* GaAlNP(110) surface [Pmc21], 12.1-Å-thick slab: HSE06 conduction band minimum below the vacuum level 3.72 eV
* sulfuric anhydride [P21/c], Se atom occupying a S lattice site (SeS), 1 in every 8 substituted: PBEsol (remark: doubtful: it includes the strain energy of another functional's geometry) substitution energy E_sub 3.25 eV
* ZnSnO3 [R32], neutral F interstitial, 40-atom cell, from the pure elements: r²SCAN E_f 0.94 eV
* K5PdO2I [P4/mmm], Ca atom occupying a K lattice site (CaK) (14-fold site), 1 in every 20 substituted: LDA (remark: doubtful: it includes the strain energy of another functional's geometry) substitution energy E_sub -0.65 eV
* CdHgZn8S2Te8 [Cm]: Stillinger-Weber (force field) volume 27.4 Å^3/atom
* BeZnTeSe [Pmc21]: HSE06+BSE refractive index at 589 nm including excitonic effects 2.913
* Au2Cu(010) surface [Pnma], 4.0-Å-thick slab: PBEsol surface energy σ 1.33 J/m^2
* AgCuGeSe3(010) surface [Cc], 12.1-Å-thick slab: PBEsol surface energy σ 0.37 J/m^2